r2SCAN predicts that Cu₂MgGeSe₄ (#121) has a maximum thickness-shear electromechanical coupling coefficient k² of 0.1 %, a maximum effective transverse piezoelectric coefficient e_31,f of 0.07 C m⁻² and an energy harvesting figure of merit in the optimum orientation of 0 GPa.
r2SCAN gives CuAlS2 (P-4m2) a maximum thickness-shear electromechanical coupling coefficient k² of 0.3 %, a maximum effective transverse piezoelectric coefficient e_31,f of 0.12 C m⁻² and an energy harvesting figure of merit in the optimum orientation of 0.2 GPa.
r2SCAN gives potassium nitrate (#160) a maximum thickness-shear electromechanical coupling coefficient k² of 11.7 %, a maximum effective transverse piezoelectric coefficient e_31,f of 0.23 C m⁻² and an energy harvesting figure of merit in the optimum orientation of 1.4 GPa.
r2SCAN+U and HSE06 predicts that CsVO(PO₄) (#19) has a maximum thickness-shear electromechanical coupling coefficient k² of 0.6 %, a maximum effective transverse piezoelectric coefficient e_31,f of 0.08 C m⁻² and an energy harvesting figure of merit in the optimum orientation of 0.13 GPa.
r2SCAN predicts that CeHf₇O₁₆ (#1) has a maximum thickness-shear electromechanical coupling coefficient k² of 2.1 %, a maximum effective transverse piezoelectric coefficient e_31,f of 1.58 C m⁻² and an energy harvesting figure of merit in the optimum orientation of 11.1 GPa.
r2SCAN gives palladium tetrafluoride (#43) a maximum thickness-shear electromechanical coupling coefficient k² of 1.4 %, a maximum effective transverse piezoelectric coefficient e_31,f of 0.10 C m⁻² and an energy harvesting figure of merit in the optimum orientation of 0.29 GPa.
r2SCAN gives aluminum tetraoxycarbide (#36) a maximum thickness-shear electromechanical coupling coefficient k² of 2.1 %, a maximum effective transverse piezoelectric coefficient e_31,f of 0.46 C m⁻² and an energy harvesting figure of merit in the optimum orientation of 3.9 GPa.
r2SCAN gives Te₂SO₄F₆ (#19) a maximum thickness-shear electromechanical coupling coefficient k² of 4.9 %, a maximum effective transverse piezoelectric coefficient e_31,f of 0.21 C m⁻² and an energy harvesting figure of merit in the optimum orientation of 0.76 GPa.
r2SCAN+U and HSE06 gives ScIn2CrO6 (R3) a maximum thickness-shear electromechanical coupling coefficient k² of 2.0 %, a maximum effective transverse piezoelectric coefficient e_31,f of 0.51 C m⁻² and an energy harvesting figure of merit in the optimum orientation of 1.8 GPa.
r2SCAN+rVV10 and r2SCAN gives CdSbP (#5) a maximum thickness-shear electromechanical coupling coefficient k² of 1.4 %, a maximum effective transverse piezoelectric coefficient e_31,f of 0.77 C m⁻² and an energy harvesting figure of merit in the optimum orientation of 3.5 GPa.
r2SCAN predicts that K6MgO4 (P63mc) has a maximum thickness-shear electromechanical coupling coefficient k² of 0.4 %, a maximum effective transverse piezoelectric coefficient e_31,f of 0.12 C m⁻² and an energy harvesting figure of merit in the optimum orientation of 0.21 GPa.
r2SCAN predicts that GaAlO₃ (#33) has a maximum thickness-shear electromechanical coupling coefficient k² of 2.2 %, a maximum effective transverse piezoelectric coefficient e_31,f of 0.45 C m⁻² and an energy harvesting figure of merit in the optimum orientation of 1.6 GPa.
r2SCAN gives strontium hydroxychloride (#186) a maximum thickness-shear electromechanical coupling coefficient k² of 4.5 %, a maximum effective transverse piezoelectric coefficient e_31,f of 0.31 C m⁻² and an energy harvesting figure of merit in the optimum orientation of 1.8 GPa.
r2SCAN+U and HSE06 predicts that CaLa₃Co₂O₈ (#8) has a maximum thickness-shear electromechanical coupling coefficient k² of 0.3 %, a maximum effective transverse piezoelectric coefficient e_31,f of 0.28 C m⁻² and an energy harvesting figure of merit in the optimum orientation of 0.41 GPa.
r2SCAN and HSE06 gives SrLaMgRuO6 (Pc) a maximum thickness-shear electromechanical coupling coefficient k² of 0.4 %, a maximum effective transverse piezoelectric coefficient e_31,f of 0.32 C m⁻² and an energy harvesting figure of merit in the optimum orientation of 0.56 GPa.
r2SCAN predicts that SrCaLaBiO6 (Pc) has a maximum thickness-shear electromechanical coupling coefficient k² of 0.4 %, a maximum effective transverse piezoelectric coefficient e_31,f of 0.30 C m⁻² and an energy harvesting figure of merit in the optimum orientation of 0.48 GPa.